Simulation summary

compound, symmetry, functional, single-layer work function Φ [eV], monolayer thickness t (top to bottom atomic plane) [Å], bulk layer spacing d [Å], closest atomic contact between neighboring layers [Å]
SnIrSe3, "P21/m, no. 11", r²SCAN+rVV10, 5.35, 6.23, 9.03, 3.72